Calculated properties

With DFT (r2SCAN), we obtain for the (100) BaPtAuAl5 surface [Imm2, No. 44] (outermost layer BaPtAuAl5, subsurface BaPtAuAl5) a specific surface energy of 1.13 J m-2.
With DFT (r2SCAN), we obtain for the (110) ordered Ba0.25Sr0.75O surface [Pm-3m, No. 221] (outermost layer half a layer of Sr2O2, subsurface BaSrO2) a specific surface energy of 0.75 J m-2.
Calculations on the (010) NdNiAl4 surface [Cmcm, No. 63] (outermost layer half a layer of Al, subsurface Al) with DFT (r2SCAN) yield a specific surface energy of 1.34 J m-2.
Calculations on the (101) Ba2SrRuO6 surface [I4/m, No. 87] (outermost layer half a layer of Sr, subsurface O) with DFT (r2SCAN) yield a specific surface energy of 0.96 J m-2.